orthorhombic RbCuMnS₂ [Cmme, No. 67]; HSE06 hybrid DFT; calculated direct band gap 2.96 eV